Simulation summary

1. La3SnO3 in P-1, arsenic incorporated on the oxygen sublattice (AsO) (site 3 of 3), 1 in 12: r2SCAN (remark: doubtful) energy of substitution 4.35 eV
2. La2YRhPd2Sn3 in Amm2, (010) surface, 13.1 Å film: HSE06 (remark: doubtful: it includes the strain energy of another functional's geometry) γ_surf 1.12 J/m^2
3. RuAl5 in I4/mcm, platinum incorporated on the ruthenium sublattice (PtRu), 1 in 8: MVS DOS within ~0.4 eV of EF 0.359 states/eV per atom
4. Sc8SnSb5 in I-4, neutral argon interstitial (Ar_i), 28-atom cell: PBEsol DOS within ~0.4 eV of EF 0.828 states/eV per atom
5. FeCo2InN in P4/mmm: PBEsol+DMFT largest long-lived d-shell local moment in the paramagnetic state 1.518 μ_B, maximum short-time (τ = 0) d-shell moment 2.166 μ_B
6. NaBa2Sr2Ta3O12 in Fmmm: HSE06 volume per atom 13.8 A^3/atom
7. YNbSe4 in I4_1/a: r2SCAN volume per atom 26.5 A^3/atom
8. ordered Hf0.5Zr0.5Cr2 in F-43m, neutral zirconium-on-hafnium antisite defect (ZrHf), 24-atom cell, from the pure elements: MS2 (remark: doubtful: it includes the strain energy of another functional's geometry) defect formation enthalpy ΔHf 0.19 eV
9. Pt8Ni in I4/mmm, (001)-oriented surface, 7.7 Å film: r2SCAN+rVV10 γ_surf 2.48 J/m^2
10. PbSn5Se2S4 in C2: r2SCAN (remark: doubtful: the cell and its end members may not have kept one structure) alloy formation enthalpy from the C2/m parent compounds PbSn5Se6 and PbSn5S6 2.187 meV atom⁻¹
11. Mg3Sc6O in R-3m, neutral scandium-on-magnesium antisite defect (ScMg), 40-atom cell, from the pure elements: r2SCAN+rVV10 defect formation enthalpy ΔHf -0.13 eV
12. TiMn2Al in Fm-3m, In substituting for Al, 1 in 8: PBEsol (remark: doubtful) lattice parameter a 5.909 angstrom, mean dopant–neighbour distance over the 8 closest atoms 2.618 angstrom, relative change in volume per atom 1.509 %
13. Zr3S5Te in R3: HSE06+D3 volume per atom 25.1 A^3/atom
14. YCuBC in P4/nmm, Ni substituting for Cu, 1 in 8: r2SCAN+rVV10 DOS within ~0.4 eV of EF 0.284 states/eV per atom
15. HfSeTe in I-4m2, antimony incorporated on the selenium sublattice (SbSe), 1 in 8: r2SCAN lattice parameter a 7.902 angstrom, lattice parameter c 11.32 angstrom, mean dopant–neighbour distance over the 3 closest atoms 2.899 angstrom, relative change in volume per atom 0.009 %
16. Fe3Co2Ni in P3m1: PBEsol (remark: not the ground state) lowest Γ-point phonon frequency excluding acoustic modes (imaginary reported as negative) 79.40 cm^-1